DFT results

DFT-r2SCAN predicts that the (101) facet of CoTa₂ [I4/mcm] (film thickness 3.9 Å) has a work function of 4.17 eV.
DFT-PBE predicts that KBr [Pm-3m] has a static permittivity of 10.0. Measurements on KBr (B1, Fm-3m) find a static permittivity of 4.9 (100 Hz to 10 GHz).